Simulation summary

## orthorhombic yttrium nickel telluride Y5Ni2Te [Fmmm, orthorhombic]
DFT-HSE06 results
DOS within ~0.4 eV of E_F: 0.701 states/eV per atom

## tetragonal intermetallic Ti5Au2Al [I4/mmm, tetragonal], (100) slab, 8.0 Å film
EAM (force field) results
surface energy γ: 1.17 J/m²